compound	symmetry	case	theory	result
InCdAuCa	Cmc2_1, #36	Mössbauer signal from 197Au nuclei	r2SCAN	Au Mössbauer ΔEQ 1.74 mm/s; principal component of the electric field gradient at the gold site 16.4 ×10²¹ V/m²; Au-site field-gradient asymmetry parameter 0.09
SrZrIr2Al	I-4m2	193Ir Mössbauer spectrum	r2SCAN	Ir Mössbauer ΔEQ 3.31 mm/s; principal component of the electric field gradient at the iridium site 18.7 ×10²¹ V/m²; Ir-site field-gradient asymmetry parameter 0.97
AuTi2C	R-3m, #166	Mössbauer signal from 197Au nuclei	r2SCAN	Au Mössbauer ΔEQ -3.08 mm/s; principal component of the electric field gradient at the gold site -29.0 ×10²¹ V/m²; Au-site field-gradient asymmetry parameter 0.00
Bi3AuNi	P2_1/m, #11	Mössbauer signal from 197Au nuclei	r2SCAN+rVV10	Au Mössbauer ΔEQ -1.11 mm/s; principal component of the electric field gradient at the gold site -10.5 ×10²¹ V/m²; Au-site field-gradient asymmetry parameter 0.04